First-principles data

Task: estimate the LDA result for MgZnBr$_4$ (space group P2/m, #10) (remark: doubtful: it includes the strain energy of another functional's geometry).
Answer: E$_{form}$ -1.45 eV/atom